First-principles data

| compound | space group | system | functional | electronic DOS in a window of about ±0.4 eV centered on the Fermi energy [states/eV per atom] |
|---|---|---|---|---|
| fluorite-type purple plague | - | Hg_Al, on 1 of 16 sublattice sites | AM05 | 0.298 |
| tetragonal YNi₂GeP | I4mm, #107 | - | LDA | 0.520 |